DFT results

Task: estimate the r2SCAN+rVV10 result for SrAgP (P63/mmc).
Answer: total magnetic moment per atom 0.00 μB/atom